trigonal Ni3PdSi2 (No. 164) by DFT (PBE) -> electronic density of states near the Fermi level (within about 0.2 eV) 0.553 states/eV per atom